Calculated properties

We ran r2SCAN on the complex formed by a vacant O site and La substituting for Hf in monoclinic HfO₂ (q = -1, 3-fold coordinated O site, host O–Hf bond lengths 2.04–2.14 Å) (remark: such values missed their lab check) and found that its initial-state O 1s binding-energy shift from the perfect crystal (one atom 3.1 Å from the defect's centre) is -0.06 eV, its initial-state O 1s binding-energy shift from the perfect crystal (mean over 2 atoms 3.3 Å from the defect's centre, the lower in value of 2 sorts there) is -0.48 eV, its initial-state O 1s binding-energy shift from the perfect crystal (one atom 3.3 Å from the defect's centre, the higher in value of 2 sorts there) is -0.16 eV, its initial-state O 1s binding-energy shift from the perfect crystal (one atom 3.4 Å from the defect's centre) is -0.05 eV, its initial-state O 1s binding-energy shift from the perfect crystal (one atom 3.9 Å from the defect's centre) is -0.07 eV and its initial-state O 1s binding-energy shift from the perfect crystal (one atom 4.9 Å from the defect's centre) is -0.37 eV.

We ran r2SCAN on Sc substituting for Al in rhombohedral perovskite LaAlO₃ (net charge 0 e) (remark: such values missed their lab check) and found that its initial-state O 1s binding-energy shift from the perfect crystal (mean over 6 atoms 2.0 Å from the defect's centre) is -0.02 eV and its initial-state O 1s binding-energy shift from the perfect crystal (one atom 4.4 Å from the defect's centre) is -0.06 eV.

We ran r2SCAN on the complex formed by a vacant O site and a vacant O site in α-quartz GeO₂ (net charge +2 e) (remark: such values missed their lab check; an unsure alignment) and found that its initial-state O 1s binding-energy shift from the perfect crystal (mean over 2 atoms 4.3 Å from the defect's centre) is 1.10 eV, its initial-state O 1s binding-energy shift from the perfect crystal (one atom 4.4 Å from the defect's centre, the lower in value of 2 sorts there) is 1.05 eV, its initial-state O 1s binding-energy shift from the perfect crystal (one atom 4.4 Å from the defect's centre, the higher in value of 2 sorts there) is 1.19 eV, its initial-state Ge 2p binding-energy shift from the perfect crystal (one atom 4.4 Å from the defect's centre) is 1.56 eV, its initial-state O 1s binding-energy shift from the perfect crystal (mean over 2 atoms 6.2 Å from the defect's centre) is 2.64 eV and its initial-state Ge 2p binding-energy shift from the perfect crystal (one atom 7.2 Å from the defect's centre) is 1.30 eV.

When the complex formed by H in an interstitial position and Sn substituting for Ga in monoclinic Ga₂O₃ (q = 0, 6-fold coordinated Ga site, host Ga–O bond lengths 1.94–2.07 Å) is calculated with r2SCAN (remark: such values missed their lab check), the initial-state O 1s binding-energy shift from the perfect crystal (mean over 2 atoms 3.5 Å from the defect's centre) is -0.24 eV.

When the complex formed by Si substituting for Y and F substituting for O in C-type Y₂O₃ (q = +2, 6-fold coordinated Y site, host Y–O bond lengths 2.25–2.33 Å) is calculated with r2SCAN (remark: such values missed their lab check), the initial-state O 1s binding-energy shift from the perfect crystal (one atom 1.8 Å from the defect's centre) is 1.12 eV, the initial-state O 1s binding-energy shift from the perfect crystal (one atom 1.9 Å from the defect's centre, the lower in value of 2 sorts there) is 1.12 eV, the initial-state O 1s binding-energy shift from the perfect crystal (one atom 1.9 Å from the defect's centre, the higher in value of 2 sorts there) is 1.32 eV, the initial-state O 1s binding-energy shift from the perfect crystal (one atom 3.2 Å from the defect's centre) is 1.28 eV, the initial-state O 1s binding-energy shift from the perfect crystal (one atom 3.4 Å from the defect's centre) is 0.53 eV and the initial-state O 1s binding-energy shift from the perfect crystal (one atom 3.6 Å from the defect's centre, the lower in value of 2 sorts there) is -0.12 eV.

When the complex formed by Cu substituting for Zn and Al substituting for Zn in wurtzite ZnO (space group No. 186) (net charge 0 e) is calculated with r2SCAN (remark: such values missed their lab check), the initial-state O 1s binding-energy shift from the perfect crystal (one atom 3.4 Å from the defect's centre, the higher in value of 2 sorts there) is 0.35 eV.

When the complex formed by Ta substituting for Zr and Al substituting for Zr in monoclinic ZrO₂ (net charge 0 e) is calculated with r2SCAN (remark: such values missed their lab check), the initial-state O 1s binding-energy shift from the perfect crystal (one atom 1.0 Å from the defect's centre) is 0.08 eV, the initial-state O 1s binding-energy shift from the perfect crystal (one atom 1.7 Å from the defect's centre) is -0.22 eV, the initial-state O 1s binding-energy shift from the perfect crystal (one atom 2.4 Å from the defect's centre) is -0.29 eV, the initial-state O 1s binding-energy shift from the perfect crystal (one atom 2.5 Å from the defect's centre) is 0.46 eV, the initial-state O 1s binding-energy shift from the perfect crystal (one atom 2.7 Å from the defect's centre) is -0.33 eV and the initial-state O 1s binding-energy shift from the perfect crystal (one atom 2.9 Å from the defect's centre) is -0.04 eV.

When Ga on Hf's site next to W on Hf's site in HfZrO4 (space group Pc) (polar orthorhombic phase, Hf and Zr in alternate (001) planes, charge +1) is calculated with r2SCAN (remark: such values missed their lab check), the initial-state O 1s binding-energy shift from the perfect crystal (one atom 3.8 Å from the defect's centre) is -0.01 eV.

When the complex formed by H in an interstitial position and F substituting for O in bromellite (BeO) (net charge -2 e) is calculated with r2SCAN (remark: such values missed their lab check), the initial-state O 1s binding-energy shift from the perfect crystal (one atom 4.4 Å from the defect's centre) is -2.04 eV.

We ran r2SCAN on F on O's site next to Na on Sn's site in α-SnO (space group P4/nmm) (charge 0) (remark: such values missed their lab check) and found that its initial-state O 1s binding-energy shift from the perfect crystal (mean over 2 atoms 2.3 Å from the defect's centre) is -0.41 eV, its initial-state O 1s binding-energy shift from the perfect crystal (one atom 3.0 Å from the defect's centre) is -0.49 eV, its initial-state O 1s binding-energy shift from the perfect crystal (mean over 2 atoms 3.4 Å from the defect's centre) is 0.02 eV and its initial-state O 1s binding-energy shift from the perfect crystal (one atom 5.1 Å from the defect's centre) is -0.16 eV.

We ran r2SCAN on the complex formed by a vacant La site and Zr substituting for La in hexagonal La₂O₃ (space group No. 164) (net charge -2 e) (remark: such values missed their lab check) and found that its initial-state O 1s binding-energy shift from the perfect crystal (one atom 4.7 Å from the defect's centre, the higher in value of 2 sorts there) is -0.28 eV.

We ran r2SCAN on C substituting for O in sapphire (Al₂O₃) (net charge +4 e) (remark: such values missed their lab check; metastable, as the same atoms form a lower defect) and found that its initial-state O 1s binding-energy shift from the perfect crystal (one atom 2.9 Å from the defect's centre) is 1.94 eV, its initial-state O 1s binding-energy shift from the perfect crystal (one atom 3.0 Å from the defect's centre) is 1.61 eV, its initial-state O 1s binding-energy shift from the perfect crystal (one atom 3.1 Å from the defect's centre) is 1.73 eV, its initial-state O 1s binding-energy shift from the perfect crystal (one atom 3.3 Å from the defect's centre) is 1.49 eV and its initial-state O 1s binding-energy shift from the perfect crystal (one atom 3.5 Å from the defect's centre) is 1.91 eV.